At the r²SCAN+D4 level, Sb₈Se₃ (R-3m, No. 166) shows a formation energy of -0.10 eV atom⁻¹.
At the HSE06+D3 level, Bi₈Se₃ (R-3m, No. 166) shows a HSE06 bulk modulus of 51 GPa, a shear modulus calculated with the HSE06 hybrid functional of 32 GPa, a Young's modulus calculated with HSE06 of 80 GPa, a B/G of 1.57 and a minimum shear modulus of 18.3 GPa.
At the r²SCAN level, 6H-BaTcO3 (P63/mmc) (no spin) shows a mean atomic volume of 13.3 Å^3/atom.
According to r²SCAN, CdGaSbTe (R3m) has a magnetic moment of 0.00 μ_B/atom.
According to r²SCAN, BiAlMg₁₄ (P-6m2, No. 187) has a modulus of elasticity in shear of 18 GPa and a Young's modulus E of 48.2 GPa.
According to r²SCAN+rVV10, CoPrGe₂ (Cmcm, No. 63) (remark: 4f moments left out) has a largest atom-resolved magnetic moment of 0.66 μ_B, a magnetisation μ_0M of 0.00 T, an unsigned degree of spin polarisation at E_F of 0.00 % and an energy of the lowest non-ferromagnetic order relative to the ferromagnetic state of -5 meV per magnetic atom.
At the HSE06 level, VCu₂O₅ (Pnnm, No. 58) shows a calculated direct gap E_g^dir of 2.00 eV and a mass density of 4.00 g/cc.
At the r²SCAN+U level, Co3MnO8 (P63mc) shows a formation energy of -1.07 eV atom⁻¹.